* C14H14CoN2O8 (P-1): r²SCAN+rVV10 stiffness coefficient c24 -4.6 GPa, stiffness coefficient c25 1.3 GPa, stiffness coefficient c26 -5.7 GPa, stiffness coefficient c34 -29.2 GPa, stiffness coefficient c35 18.5 GPa, stiffness coefficient c36 -4.6 GPa
* orthorhombic SrNiRh (Imma, no. 74): r2SCAN stiffness coefficient c11 148 GPa, stiffness coefficient c12 67.9 GPa, stiffness coefficient c13 76.6 GPa, stiffness coefficient c22 157 GPa, stiffness coefficient c23 70.4 GPa, stiffness coefficient c33 143 GPa
* monoclinic NaBaP₃O₆N₃H₃ (C2/m, no. 12): r2SCAN stiffness coefficient c11 81.4 GPa, stiffness coefficient c12 32.6 GPa, stiffness coefficient c13 30.5 GPa, stiffness coefficient c22 105 GPa, stiffness coefficient c23 26.9 GPa, stiffness coefficient c33 92.3 GPa
* rhombohedral NbSb₃(PO₄)₆ (R3, no. 146): r2SCAN stiffness coefficient c11 99.8 GPa, stiffness coefficient c12 41.2 GPa, stiffness coefficient c13 48.1 GPa, stiffness coefficient c33 87.8 GPa, stiffness coefficient c44 45.4 GPa, stiffness coefficient c14 -14.3 GPa